Calculated properties

orthorhombic Pb$_{3}$SrTe$_{4}$ in Cmmm, neutral Te-site vacancy (next to 5 Pb and 1 Sr), periodic cell with 32 atoms; hybrid DFT (HSE06); calculated widest gap near the Fermi level: 0.706 eV; calculated gap between filled and empty levels: 0.706 eV
MgIn2Se4 in Fd-3m; DFT (PBEsol); calculated widest gap near the Fermi level: 0.845 eV; calculated gap between filled and empty levels: 0.845 eV